Computed values

crystal  space group  theory  computed band gap [eV]
Al2 As3 In1  Cc  DFT (LDA)  0.94